1. ZrSi3 [Cmcm, No. 63]: r²SCAN density 4.40 g/cm³, E_hull (compound itself excluded from the hull) 100 meV per atom, cohesive energy of the solid 5.32 eV per atom, density of states at the Fermi level 0.22 per eV per atom
2. calcium nickel nitride (CaNiN) [P4_2/mmc, No. 131]: PBEsol density 4.36 g/cm³, E_hull (compound itself excluded from the hull) -103 meV per atom, density of states at the Fermi level 0.43 per eV per atom
3. Y2La4Ca6O15 [C2/m, No. 12]: r²SCAN density 4.86 g/cm³, cohesive energy of the solid 6.37 eV per atom
4. Co3TeO5 [P3_121, No. 152]: r²SCAN+U+rVV10 density 6.12 g/cm³, E_hull (compound itself excluded from the hull) 35 meV per atom
5. ScGaSb2 [P3m1]: r²SCAN+rVV10 density 5.56 g/cm³, E_hull (compound itself excluded from the hull) 23 meV per atom, cohesive energy of the solid 3.85 eV per atom, density of states at the Fermi level 0.11 per eV per atom
6. BiB4N4 [R-3m]: vdW-DF3-opt2 density 4.34 g/cm³, density of states at the Fermi level 0.099 per eV per atom
7. GeIrO3 [P-3m1, No. 164]: r²SCAN density 8.67 g/cm³, E_hull (compound itself excluded from the hull) 326 meV per atom, cohesive energy of the solid 4.95 eV per atom, density of states at the Fermi level 0.14 per eV per atom
8. AuSbS3 [Pbcm]: r²SCAN+rVV10 density 6.06 g/cm³, E_hull (compound itself excluded from the hull) 37 meV per atom, cohesive energy of the solid 3.33 eV per atom
9. Cu3YO6 [P31m, No. 157]: r²SCAN density 5.87 g/cm³, cohesive energy of the solid 4.75 eV per atom
10. CaSiO3 [R-3]: r²SCAN density 2.91 g/cm³, E_hull (compound itself excluded from the hull) 61 meV per atom, cohesive energy of the solid 6.27 eV per atom; vs measured: CaSiO3 (wollastonite, triclinic, P-1): density 2.915 g/cm³
11. RuCu3O4 [C2/m, No. 12]: r²SCAN density 6.26 g/cm³, E_hull (compound itself excluded from the hull) 32 meV per atom, cohesive energy of the solid 4.47 eV per atom, density of states at the Fermi level 0.15 per eV per atom
12. TiGa5O4 [P2_1/c, No. 14]: r²SCAN density 5.22 g/cm³, E_hull (compound itself excluded from the hull) 68 meV per atom, cohesive energy of the solid 4.66 eV per atom, density of states at the Fermi level 0.10 per eV per atom
13. MnTi6Ge [Pm-3, No. 200]: r²SCAN density 5.32 g/cm³, E_hull (compound itself excluded from the hull) 46 meV per atom, cohesive energy of the solid 4.64 eV per atom, density of states at the Fermi level 0.88 per eV per atom
14. niobium nitride (NbN) [P-62m, No. 189]: r²SCAN density 7.75 g/cm³, cohesive energy of the solid 6.95 eV per atom, density of states at the Fermi level 0.117 per eV per atom; vs measured: NbN (NaCl type, Fm-3m): cohesive energy 7.405 eV per atom; NbN (phase not stated): density 8.4 g/cm³ (298 K)
15. NiTiGe [Pnma, No. 62], non-spin-polarized: r²SCAN density 7.24 g/cm³, cohesive energy of the solid 5.11 eV per atom, density of states at the Fermi level 0.118 per eV per atom; vs measured: NiTiGe (NiTiSi type, Pnma): density 7.11 g/cm³ (293 K, X-ray density, X-ray diffraction)
16. WZr [R-3m, No. 166]: r²SCAN density 11.72 g/cm³, E_hull (compound itself excluded from the hull) 149 meV per atom, cohesive energy of the solid 6.78 eV per atom, density of states at the Fermi level 0.96 per eV per atom
17. MoSc3N5 [R-3m, No. 166]: r²SCAN density 4.30 g/cm³, E_hull (compound itself excluded from the hull) 194 meV per atom, cohesive energy of the solid 6.04 eV per atom
18. Ni2CoP [P6_3cm, No. 185]: r²SCAN+rVV10 density 8.16 g/cm³, E_hull (compound itself excluded from the hull) 83 meV per atom, cohesive energy of the solid 4.93 eV per atom, density of states at the Fermi level 0.55 per eV per atom
19. GaIn2Fe3O9 [P6_3/mcm, No. 193]: r²SCAN+U density 5.96 g/cm³, E_hull (compound itself excluded from the hull) 45 meV per atom
20. Ba2MgIrO6 [Fm-3m]: r²SCAN density 7.39 g/cm³, E_hull (compound itself excluded from the hull) -65 meV per atom, cohesive energy of the solid 5.31 eV per atom
21. Ir2SnO6 [R-3m, No. 166]: r²SCAN+rVV10 density 9.23 g/cm³, E_hull (compound itself excluded from the hull) 296 meV per atom, cohesive energy of the solid 4.99 eV per atom, density of states at the Fermi level 0.41 per eV per atom
22. NbBi2O5 [P2_1/c, No. 14]: r²SCAN+rVV10 density 8.13 g/cm³, E_hull (compound itself excluded from the hull) 111 meV per atom, cohesive energy of the solid 5.20 eV per atom
23. zirconium oxysulfide (ZrOS) [P-62m, No. 189]: r²SCAN density 5.66 g/cm³, E_hull (compound itself excluded from the hull) 388 meV per atom, cohesive energy of the solid 6.24 eV per atom; vs measured: ZrOS (cubic, P213): density 4.87 g/cm³
24. MgIn2SnO6 [Pna21]: r²SCAN+rVV10 density 6.29 g/cm³, cohesive energy of the solid 4.86 eV per atom